Simulation summary

crystal & system & theory & remark & result \\
\hline
gas-phase dissociative ionization e⁻ + NbF4(NHMe) → NbF4⁺ + NHMe + 2 e⁻ & - & r2SCAN-D4//ωB97X-D3(BJ) & not checked against measurements & thermochemical threshold E$_{th}$(0 K) 11.30 eV \\
amorphous In-Ga-Zn-O (In:Ga:Zn = 2:2:1) & In atom (bonded to 6 O; 3.49 Å from the defect) at interstitial H (charge -1; as H on metal; nearest metals Ga at 1.6 Å, In at 1.9 Å, Ga at 2.7 Å, Zn at 3.1 Å and Ga at 3.2 Å) & r2SCAN meta-GGA & such values missed their lab check, which had only other elements; a learned potential made the glass; usually not the lowest form at this charge & ¹¹⁵In quadrupolar coupling constant C_Q -190 MHz; quadrupolar asymmetry 0.67 \\
bare W(110) versus amorphous Si3N4 with 4.3 NH2 and 4.3 NH per nm² & initial uptake of tetrakis(dimethylamido)hafnium after the inhibitor HCOOH (100 Pa; a full layer wherever it stays), precursor at 10 Pa & transition-state theory on optB88-vdW//r2SCAN+rVV10 (no better than guessing on published processes) & r2SCAN+rVV10 missed its lab check on sticking probabilities; first steps on ideal surfaces, not a film's selectivity; one patch of a glass that a learned potential made; the slab has a lower form; this approach missed its lab check on selectivity; uptake on Si3N4 is rough; uptake on W(110) may be too high & log10 of the uptake rate ratio of W(110) to Si$_3$N$_4$ at 150 °C -7.3; log10 of the uptake rate ratio of W(110) to Si$_3$N$_4$ at 250 °C -6.4 \\
amorphous In-Ga-Zn-O (In:Ga:Zn = 2:1:1) & Ga atom (neighbours O at 1.87, 1.93, 2.02, 2.03, 2.05 and 2.24 Å; nearest metal In at 2.83 Å), defect-free, quenched sample 1 & r2SCAN ΔSCF & not checked against measurements; a learned potential made the glass & Ga 2p XPS binding energy shift vs. the mean over Ga atoms in the defect-free film -0.13 eV \\
wet-etch step in which aqueous HF$_2$⁻ breaks the SiF$_2$-Si bond on a Si(100)-like edge of the H-capped Si10 cage & 3 further explicit waters, etchant at 1 mol/L, associative path & ωB97M-V/SMD//B3LYP-D4 & this method missed its lab check; rough, as its top isn't a saddle & gas-phase electronic contribution to ΔG‡ at 25 °C 12.9 kJ/mol; solvation part of ΔG$_{act}$ (continuum model, T = 25 °C) 35.1 kJ/mol; zero-point component ΔE$_{ZPE}$ of the Gibbs activation energy at 25 °C -5.5 kJ/mol; ΔH‡_thermal (25 °C, excl. ZPE) 0.3 kJ/mol; ΔG‡ − ΔH‡ at 25 °C (entropic term, −TΔS‡) -3.1 kJ/mol \\
amorphous In-Ga-Zn-O (In:Ga:Zn = 5:1:6) & Zn atom (bonded to 4 O; 2.89 Å from the defect) at an O vacancy holding one H (charge -1; as H on metal; the missing O was bonded to 3 In; nearest metals In at 1.9 Å, In at 2.2 Å, In at 2.4 Å, In at 2.5 Å and Ga at 3.6 Å) & LAK on r2SCAN geometries & such values missed their lab check; a learned potential made the glass; it may ionize in a larger cell; metals trap two of the electrons, and in HSE06 such forms are almost never as stable as charge +1; includes a lasting rearrangement of the glass & C_Q (e²qQ/h) of ⁶⁷Zn -10.4 MHz \\
gas-phase reaction BF3 → BF2 + F & - & ωB97M(2)//PBE0-D3(BJ) & not checked against measurements & reaction enthalpy for bond cleavage at 298 K 705.4 kJ/mol \\
aq. reaction producing CH$_3$COOH + Si(OH)$_3$(SiH$_3$) from CH$_3$C(O)OOH + SiH(OH)$_2$(SiH$_3$) & undissociated molecules at 1 mol/L in pure water, no explicit solvent & LC-ωPBE-D3(BJ)/SMD//B3LYP-D4 & checked against only a few measurements & Gibbs free energy of reaction at 25 °C -453.2 kJ/mol \\
Cu3Au-type Pt$_3$In & r2SCAN structure & LAK + Boltzmann transport with a constant relaxation time & the same calculation in r2SCAN missed its lab check on Hall coefficients for a constant mean free path & weak-field ordinary Hall coefficient at 295 K 2.70 ×10⁻¹⁰ m³/C \\
w-aluminum nitride & B substituting for Al, charge +1, spin 1/2, about Cs symmetry, nucleus: Al with 4 N at 1.88 to 1.90 Å, 4.62 Å from the atom with the most spin, mean of 2 alike & DD-PBE0 on HSE06 geometries & the isotropic part lacks core polarization & isotropic ²⁷Al HFCC 3.63 MHz; axial hyperfine coupling constant b of ²⁷Al with A∥ = a + 2b 1.12 MHz \\
the gas-phase reaction Y(NEt2)3 + NH3 → Y(NH2)(NEt2)2 + HNEt2 & - & PBE0-D3(BJ) & not checked against measurements & ΔH_298K for the reaction 11.3 kJ/mol; ΔrS(298 K, 1 bar) 70 J/(mol K) \\
diffusion of the Mo self-interstitial along the coincidence interface of tetragonal MoSi2(110) with TiN(001) & matched at 6:12 surface cells, rotated by 1.7°, TiN strained by 2.7% and -3.8% & RPBE & the same calculation in r2SCAN missed its lab check; an idealized interface; the defect's lowest form includes an antisite, and might come apart; a path might leave an antisite behind & migration activation energy E$_a$,m parallel to [-111] 2.45 eV; migration barrier in the plane, perpendicular to [-111] 2.45 eV; minimum migration barrier over directions, relative to the bulk value 1.19 eV; migration barrier in the easiest direction minus the bulk's, plus the segregation energy -5.16 eV \\
the aqueous cleavage of the Si-O bond of Si(OH)2F-OSiH3 (a cluster model of SiO2) by HF & no further explicit waters, etchant at 1 mol/L, an alternative to the lowest path found, associative path & LC-ωPBE-D3(BJ)/SMD//B3LYP-D4 & this method missed its lab check; the vibrations don't confirm a saddle & effective activation Gibbs energy at 25 °C (maximum rise above the lowest preceding minimum, reactants included) 99.0 kJ/mol \\
freestanding (-101)-oriented monoclinic Hf$_{0.5}$Zr$_{0.5}$O$_2$ (P21/c) thin film with a thickness of 8 cation layers & Hf and Zr in alternate planes, at -1.5% biaxial strain, bare & r2SCAN+rVV10 & not checked against measurements & cation-plane spacing d(1–2), numbered from the outermost plane, mean of top and bottom 1.899 Å; cation-plane spacing d(2–3), numbered from the outermost plane, mean of top and bottom 2.041 Å; cation-plane spacing d(3–4), numbered from the outermost plane, mean of top and bottom 2.046 Å; cation-plane spacing d(4–5), numbered from the outermost plane, mean of top and bottom 2.006 Å \\
one added water molecule (whole or as two hydroxyls) in amorphous In-Ga oxide (In:Ga = 1:5) & at a site beside a void where it rests at charge 0 as two hydroxyls, with O bonded to Ga at 1.85 Å, Ga at 2.17 Å, and O bonded to Ga at 1.87 Å, Ga at 1.94 Å & r2SCAN meta-GGA & a learned potential made the glass; not checked against measurements, and a related check on crystals missed; one site in one model & energy of two hydroxyls relative to the intact molecule -0.14 eV \\
gas-phase dissociative electron attachment e⁻ + Pd(allyl)F → Pd(allyl)⁻ (rearranged) + F & - & ωB97M-V//ωB97X-D3(BJ) & not checked against measurements & thermochemical threshold E$_{th}$(0 K) 3.52 eV \\